the aqueous conversion of [Pb(H3SiO4)(H2O)3]⁺ (distorted seesaw, singlet, ligand bound by 1 O, protonated at O ×3) to [Pb(H3SiO4)(H2O)4]⁺ (square pyramidal, singlet, ligand bound by 1 O, protonated at O ×3) (balanced by liquid water; ligand, in any protonation state: silicate) was studied in PBE0-D3(BJ)/SMD//B3LYP-D4 with no outer waters (remark: not checked against measurements), where its ΔG° at 25 °C equals 8.7 kJ/mol.
the aqueous conversion of [InCl5(H2O)]²⁻ (octahedral, singlet) to [InCl5]²⁻ (trigonal bipyramidal, singlet) (balanced by liquid water) was studied in PBE0-D3(BJ)/SMD//B3LYP-D4 with no outer waters (remark: not checked against measurements), where its ΔG° at 25 °C equals -12.5 kJ/mol.
the aqueous conversion of [CuO(H2O)4]⁺ (square pyramidal, triplet) to [Cu(OH)2(H2O)2]⁺ (square planar, singlet) (balanced by liquid water) was studied in r²SCAN-D4/SMD//B3LYP-D4 with no outer waters (remark: not checked against measurements), where its ΔG° at 25 °C equals -30.8 kJ/mol.
the aqueous conversion of [Zr(C3H6NO2)(OH)3(H2O)] (distorted octahedral, singlet, ligand bound by 1 amine N and 1 carboxyl O) to [Zr(C3H7NO2)(OH)4(H2O)] (octahedral, singlet, ligand bound by 1 carboxyl O, protonated at amine N) (balanced by liquid water; ligand, in any protonation state: L-alaninate) was studied in ωB97M-V/SMD//B3LYP-D4 with no outer waters (remark: not checked against measurements), where its ΔG° at 25 °C equals 20.4 kJ/mol.